Calculated properties

[revTPSS] Nb3Mo3Al2 (space group Pmm2), +1.6% uniaxial strain along [100], other dimensions held: average DOS within approximately ±0.2 eV of the Fermi level = 0.938 states/eV per atom